Simulation summary

We ran DFT (r2SCAN) on NbCoNiAl (F-43m) (remark: doubtful) and found that its net magnetic moment μ is 0.4 Bohr magnetons per atom. When V4Pd4AgAu3 (C2) (biaxially strained by +1% in the (001) plane) is calculated with GAM, the net magnetic moment μ is 0.0 Bohr magnetons per atom. We ran PBEsol+SOC on FeRu3 (I4/mmm) and found that its net magnetic moment μ is 0.0 Bohr magnetons per atom. We ran GAM on Ni5Cu (P-6m2) and found that its net magnetic moment μ is 0.5 Bohr magnetons per atom. When Mn2IrCo2PdAl2 (Imma) is calculated with DFT (PBEsol), the net magnetic moment μ is 1.1 Bohr magnetons per atom. We ran DFT (PBEsol) on Co2Ag3Cu3 (Amm2) and found that its net magnetic moment μ is 0.4 Bohr magnetons per atom. When FePt6Cd (P4/mmm) is calculated with rMS-RPBEl, the net magnetic moment μ is 0.5 Bohr magnetons per atom. We ran DFT (r2SCAN) on Rb3MnCl5 (I4/mcm) (lattice parameters set to Cs3MnCl5 values) and found that its net magnetic moment μ is 0.6 Bohr magnetons per atom.